Pb₃TiO₅ (space group P2₁) by DD-r2SCANH with spin-orbit coupling -> offset of the lowest direct gap above the band gap computed with DD-r²SCANH 0.22 eV
NaYO2 (space group R-3m) by DD-r2SCANH with spin-orbit coupling -> offset of the lowest direct gap above the band gap computed with DD-r²SCANH 0.00 eV
BaLaGa₃O₇ (space group Cmm2) by DD-r2SCANH with spin-orbit coupling -> offset of the lowest direct gap above the band gap computed with DD-r²SCANH 0.00 eV
wurtzite-derived Mg₂PN₃ by DD-r2SCANH -> offset of the lowest direct gap above the band gap computed with DD-r²SCANH 0.73 eV
In3AlO6 (space group R-3) by DD-r2SCANH with spin-orbit coupling -> offset of the lowest direct gap above the band gap computed with DD-r²SCANH 0.15 eV
Zr₃WN₆ (space group Cmc2₁) by DD-r2SCANH with spin-orbit coupling -> offset of the lowest direct gap above the band gap computed with DD-r²SCANH 0.33 eV
anti-Ruddlesden-Popper Sr₄P₂O (space group I4/mmm) by DD-r2SCANH with spin-orbit coupling -> offset of the lowest direct gap above the band gap computed with DD-r²SCANH 0.06 eV
ZnIn₂SnO₆ (space group R3) by DD-r2SCANH with spin-orbit coupling -> offset of the lowest direct gap above the band gap computed with DD-r²SCANH 0.02 eV
LiTbS2 (space group R-3m) by DD-r2SCANH (remark: 4f levels left out) -> offset of the lowest direct gap above the band gap computed with DD-r²SCANH 1.10 eV
Zn5Al2S8 (space group I-4m2) by DD-r2SCANH with spin-orbit coupling -> offset of the lowest direct gap above the band gap computed with DD-r²SCANH 0.00 eV
LiGaGe₂Se₆ (space group Cc) by DD-r2SCANH with spin-orbit coupling -> offset of the lowest direct gap above the band gap computed with DD-r²SCANH 0.00 eV
Al10Si2O19 (space group Pm) by DD-r2SCANH -> offset of the lowest direct gap above the band gap computed with DD-r²SCANH 0.01 eV
BaYCuS₃ (space group Cmcm) by DD-r2SCANH with spin-orbit coupling -> offset of the lowest direct gap above the band gap computed with DD-r²SCANH 0.23 eV
two-layer pseudowollastonite (calcium metasilicate) by DD-r2SCANH -> offset of the lowest direct gap above the band gap computed with DD-r²SCANH 0.04 eV
Rb₃Ca₂F₇ (space group P4₂/mnm) by DD-r2SCANH with spin-orbit coupling -> offset of the lowest direct gap above the band gap computed with DD-r²SCANH 0.00 eV
ordered Ge₀.₁₂₅Si₀.₈₇₅ (space group P4̄3m) by DD-r2SCANH with spin-orbit coupling -> offset of the lowest direct gap above the band gap computed with DD-r²SCANH 0.00 eV